ordered CdSnP0.5Sb1.5 (space group C2, no. 5) by HISS → calculated largest energy gap near the Fermi level 0.545 eV, calculated energy gap between occupied and unoccupied states 0.545 eV